Computed values

## AlN(0001) with 3/4 ML of F (1 ML = one per top-layer Al atom), surface F atom (bonded to Al, and to Al of the adsorbate; 0.1 Å below the adsorbate-free surface's top heavy atom; one of 2 alike) beside reacted AlMe2Cl (split into C2H6Al (on Al and F) and Cl (on Al)), adsorbate coverage of 1.00 per nm²
PBEsol ΔSCF on r²SCAN+rVV10 geometries results
remark: its lab check passed, but had no case like this; the slab has an unscreened polarization field; the slab's own field lowers the top's lines by roughly 0.55 eV against the substrate's; other products may be lower
F 1s core ionization energy (relative to the vacuum level of the surface with no adsorbate, calibrated using one experimental peak): 693.39 eV

## Si0.5Ge0.5(100)-p(2×2) (clean, asymmetric-dimer model), F atom (bonded to C; one of 6 alike) of intact adsorbed hexafluoroacetylacetone (enol), adsorbate coverage of 0.82 per nm²
HSE06 ΔSCF on r²SCAN+rVV10 geometries results
remark: its lab check passed, but had no case like this; one random arrangement of the alloy
F 1s core ionization energy (relative to the vacuum level of the surface with no adsorbate, calibrated using one experimental peak): 692.93 eV

## pristine C54 TiSi2(001), F atom (in F4Mo; bonded to Mo; one of 2 alike) of reacted MoF6 (split into F4Mo (on Si and Ti) and 2 × F (on Ti)), adsorbate coverage of 0.64 per nm²
PBEsol ΔSCF on r²SCAN+rVV10 geometries results
remark: its lab check passed, but had no case like this; the thin slab distorts; the surface is metastable, as it has a lower form; other products may be lower
EB(F 1s) (EF = 0, calibrated to one experimental line): 683.86 eV

## bare (100)-oriented silicon surface with asymmetric dimers in a primitive (2×2) pattern, F atom (bonded to C; one of 6 alike) of intact adsorbed hexafluorobutadiene, adsorbate coverage of 0.85 per nm²
r²SCAN ΔSCF on r²SCAN+rVV10 geometries results
remark: its lab check passed, but had no case like this
F 1s core ionization energy (relative to the vacuum level of the surface with no adsorbate, calibrated using one experimental peak): 691.14 eV

## α-cristobalite SiO2(101) with a surface Si–CH3 density of 4.9 nm⁻², F atom (bonded to Si of the surface) of reacted WF6 (split into CH3F5W (with CH3 from the slab, with no bond to the surface) and F (on Si)), adsorbate coverage of 0.61 per nm²
HSE06 ΔSCF on r²SCAN+rVV10 geometries results
remark: its lab check passed, but had no case like this; other products may be lower
F 1s core ionization energy (relative to the vacuum level of the surface with no adsorbate, calibrated using one experimental peak): 691.66 eV

## HfO2(-111) (monoclinic, clean surface), F atom (in C4F5; bonded to C, and to Hf of the surface) of reacted hexafluorobutadiene (split into C4F5 (on Hf and O) and F (on Hf)), adsorbate coverage of 0.76 per nm²
PBEsol ΔSCF on r²SCAN+rVV10 geometries results
remark: its lab check passed, but had no case like this; other products may be lower
F 1s core ionization energy (relative to the vacuum level of the surface with no adsorbate, calibrated using one experimental peak): 692.90 eV

## clean (110)-oriented RuAl surface, F atom (in F4W; bonded to W; one of 2 alike) of reacted WF6 (split into F4W (on Al and Ru) and 2 × F (on Al and Ru)), adsorbate coverage of 1.00 per nm²
PBEsol ΔSCF on r²SCAN+rVV10 geometries results
remark: its lab check passed, but had no case like this; other products may be lower
EB(F 1s) (EF = 0, calibrated to one experimental line): 684.74 eV

## clean (0001) surface of cobalt, F atom (in F5Mo; bonded to Mo, and to Co of the surface; F-Mo 1.94 Å, F-surface Co 2.10 Å; one of 2 alike) of reacted MoF6 (split into F5Mo (on Co) and F (on Co)), adsorbate coverage of 1.19 per nm²
PBEsol ΔSCF on r²SCAN+rVV10 geometries results
remark: its lab check passed, but had no case like this; other products may be lower
EB(F 1s) (EF = 0, calibrated to one experimental line): 684.25 eV